Calculated properties

Crystal & Case & Functional & Remark & Distance from the attacked Hf to the leaving O [Å] & Distance from the attacked Hf to the molecule's N [Å] & Distance from the molecule's N to the transferred H [Å] & Distance from the leaving O to the transferred H [Å] \\
\hline
a-HfAl$_{2}$O$_{5}$ & reaction Hf-O + NH3 → Hf-NH2 + H-O of one molecule with one Hf-O bond, at one 2.07 Å bond picked as typical, with the attacked Hf bonded to 7 O, and the leaving O to 1 Al and 2 Hf at angles of 109° and 114° to the bond, in the product & r²SCAN+rVV10 & a learned potential made the glass; other bonds change too; the molecule splits at another bond first; the attacked bond doesn't fully break & 2.47 & 2.15 & 1.63 & 1.01 \\